Q: What does optB88-vdW//r2SCAN+rVV10 give for the reaction MoCl5 → MoCl5* (between the inhibitors) at a full inhibitor layer of ethanol (bound by EtOH → C2H5O* + ½ H2; 6.7 per nm²) on clean W(110) surface (lateral cell area: 1.48 nm²) (remark: not checked against measurements; the inhibitors move aside, over an unknown barrier; the top may be a constrained point on the way into the layer)?
A: The transition-state energy (relative to the separated reactants) is -0.20 eV.

Q: What does r2SCAN+rVV10 give for the reaction O-H* + HfCp(NMe2)3 → O-Hf(C5H5)(NMe2)2* + HNMe2 (HfCp(NMe2)3 = (cyclopentadienyl)tris(dimethylamido)hafnium) at a full inhibitor layer of 1,3-dimethylimidazol-2-ylidene (bound by IMe + H* → C5H9N2*; 0.7 per nm²) on amorphous SiO2 surface bearing 4.1 OH groups per nm² (lateral cell area: 1.45 nm²) (remark: not checked against measurements; an unconfirmed saddle; one patch of a glass that a learned potential made; the slab has a lower form)?
A: The transition-state energy (relative to the separated reactants) is -1.06 eV and the shift of the transition-state energy by the inhibitor (inhibited less uninhibited surface, each at its best site) is 0.53 eV.

Q: What does r2SCAN+rVV10 give for the reaction [C6H6N]* + HfI4 → I* + [C6H6N]HfI3 at a full inhibitor layer of aniline (bound by aniline + OH* → C6H6N* + H2O; 4.2 per nm²), less one molecule per cell, on amorphous HfO2 surface bearing 6.7 OH groups per nm² (lateral cell area: 1.19 nm²) (remark: not checked against measurements; from a constrained structure, not a true saddle; one patch of a glass that a learned potential made; the constraint may raise the top)?
A: The transition-state energy (relative to the separated reactants) is 0.17 eV and the activation barrier (from the adsorbed state) is 0.86 eV.

Task: estimate the rev-vdW-DF2//r2SCAN+rVV10 result for the reaction Ru(tmm)(CO)3 → C7H5O3Ru* + H* (by C-H scission; Ru(tmm)(CO)3 = tricarbonyl(trimethylenemethane)ruthenium) at a full inhibitor layer of acetic acid (bound by AcOH → C2H3O* + O* + ½ H2; 3.9 per nm²), less one molecule per cell, on clean Mo(110) surface (lateral cell area: 1.54 nm²) (remark: not checked against measurements).
Answer: transition-state energy (relative to the separated reactants) 0.61 eV, activation barrier (from the adsorbed state) 1.00 eV and shift of the transition-state energy by the inhibitor (inhibited less uninhibited surface, each at its best site) 5.21 eV